Computed values

monoclinic SrGa<sub>2</sub>As<sub>2</sub> in P2/m | r²SCAN's bands fitted to HSE06's (with spin-orbit coupling) | HSE06+SOC band gap of the bands used 0.83 eV
monoclinic Sb<sub>2</sub>OSe<sub>2</sub> in C2/m | r²SCAN's bands fitted to HSE06's (with spin-orbit coupling) | HSE06+SOC band gap of the bands used 1.35 eV
orthorhombic Mg(OH)F in Pnma | r²SCAN's bands fitted to HSE06's (with spin-orbit coupling) | HSE06+SOC band gap of the bands used 6.99 eV
orthorhombic K<sub>2</sub>PtS<sub>2</sub> in Immm, temperature: 600, bands: hse06, carriers: electrons, doping: 19 | r²SCAN's bands fitted to HSE06's (with spin-orbit coupling) | HSE06+SOC band gap of the bands used 2.42 eV